Simulation summary

formula, symmetry, method, result
monoclinic Sc6P2OS3, C2/m, DFT-r2SCAN, occupation n_3d per Sc atom 1.8; Sc 3d-band center vs. EF (occupied states) -3.40 eV; occupation n_3p per P atom 4.0; P 3p-band center vs. EF (occupied states) -3.71 eV; occupation n_2p per O atom 5.0; O 2p-band center vs. EF (occupied states) -6.38 eV
rhombohedral Sc4NiRu2Sn, R-3m, DFT-r2SCAN, occupation n_3d per Sc atom 1.9; Sc 3d-band center vs. EF (occupied states) -2.13 eV; occupation n_3d per Ni atom 8.8; Ni 3d-band center vs. EF (occupied states) -2.22 eV; occupation n_4d per Ru atom 7.5; Ru 4d-band center vs. EF (occupied states) -2.12 eV
monoclinic CsRbCu2ZrSe4, P2, r2SCAN+rVV10, occupation n_4d per Zr atom 3.0; occupation n_4p per Se atom 4.8; DOS-weighted average of E − E_VBM over occupied Se 4p states -2.48 eV
triclinic CrNbF6, P-1, r2SCAN+U, occupation n_3d per Cr atom 4.2; DOS-weighted average of E − E_VBM over occupied Cr 3d states -1.98 eV; occupation n_4d per Nb atom 2.5; DOS-weighted average of E − E_VBM over occupied Nb 4d states -5.43 eV; occupation n_2p per F atom 5.6; DOS-weighted average of E − E_VBM over occupied F 2p states -6.65 eV